Computed values

Formula; Space group; Method; Nickel mean force constant ⟨F⟩ calculated with r2SCAN [N/m]
Co2NiBe2B; P-3m1; r²SCAN, harmonic; 242